* Bi1 Li1 Pd1 Rh1 [F-43m, #216]: GGA-PBEsol theoretical band gap 0.00 eV
* W2Se3Te, sheet, +2% biaxial strain in its plane: GGA-PBE energy relative to the unstrained cell 9.884 meV/atom, mean in-plane stress, positive in tension 2.425 N/m
* Cd1 Hg1 Te5 Zn3 [Cm, #8], +2% uniaxial strain parallel to [001]: GGA-PBEsol hole mass (harmonic mean over directions) 0.115 m_e, energy relative to the unstrained cell 1.260 meV/atom, uniaxial stress, positive in tension 0.704 GPa
* C1 S1 W1 [C2/m, #12]: LDA density of states within about 0.2 eV of the Fermi level 0.418 states/eV per atom
* Pb5Hg3S4Se4 [R3m]: PET-OMat-S (machine-learned potential) formation energy -0.31 eV per atom
* Cu2 Te1 [F-43m, #216]: GGA-PBE volume 18.6 Å³ per atom
* In1 N4 Sc2 Y1 [Pmm2, #25]: GGA-PBEsol (remark: doubtful) static dielectric constant 59.3
* Cr6 Na6 Ni1 O14 [R-3, #148]: PBE+U net magnetic moment 0.67 μB per atom
* Co1 Fe1 Ni1 [P3m1, #156]: GGA-PBEsol lattice constant a 2.460 Å, lattice constant c 6.099 Å, density 9.012 g/cm³, mean distance to the nearest neighbour 2.460 Å
* NiPtO4, sheet: PW91 theoretical smallest direct gap 0.604 eV
* In3GaO6 [R3], +4.5% shear strain between [11-20] and [0001]: LDA mean electron effective mass 0.14 electron masses
* Hf1 O4 Zr1 [P-4m2, #115]: GGA-PBEsol lowest optical phonon at the zone centre (negative if imaginary) 98.34 cm⁻¹, mean electronic relative permittivity 5.365, long-wavelength refractive index (mean over directions) 2.316, birefringence (extraordinary less ordinary index) -0.115
* Ga4 S1 Se3, 2D slab: SCAN (remark: doubtful) hole mass (harmonic mean over directions) 2.809 m_e
* Cd1 Hg1 Te3 Zn1 [P3m1, #156]: GGA-PBE lowest optical phonon at the zone centre (negative if imaginary) 21.19 cm⁻¹
* In2 S1 Se1 [P-3m1, #164]: revPBE+D3(BJ) theoretical smallest direct gap 0.587 eV
* rocksalt ZnO [Fm-3m, #225]: r2SCAN+D3(BJ) (remark: doubtful: it includes the strain energy of another functional's geometry) energy relative to the wurtzite structure 91.18 meV/atom
* Li2 Nb1 O6 Ta1 [R-3, #148], (0001) plane strained biaxially by +1.2%: PET-OMAD-S (machine-learned potential) energy relative to the unstrained cell 1.945 meV/atom, mean in-plane stress, positive in tension 2.520 GPa
* Ga1 In3 S1 Se3 [P3m1, #156]: r2SCAN+D3(BJ) mean electron effective mass 0.14 electron masses
* Al2 B1 N3 [P63mc, #186]: GGA-PBEsol lowest optical phonon at the zone centre (negative if imaginary) 116.3 cm⁻¹, mean electronic relative permittivity 4.824, long-wavelength refractive index (mean over directions) 2.196, birefringence (extraordinary less ordinary index) -0.014
* skutterudite LaOs4As12: PET-MAD-S 1.6 (machine-learned potential) volume 18.7 Å³ per atom
* Cd1 Cl4 Mg1, 2D slab, uniaxial strain of +4% in the sheet plane, transverse to the shortest primitive vector: HSE06 theoretical band gap 5.66 eV
* Al1 In1 N1 Sb1 [R3m, #160]: GGA-PBEsol density of states within about 0.2 eV of the Fermi level 0.246 states/eV per atom
* Nb1 Si4 Ti2 Zr1 [Pm, #6]: PET-OMat-S (machine-learned potential) lowest optical phonon at the zone centre (negative if imaginary) 158.9 cm⁻¹
* Al2 In1 P2 Sb1 [P3m1, #156]: PET-MAD-S 1.6 (machine-learned potential) formation energy -0.42 eV per atom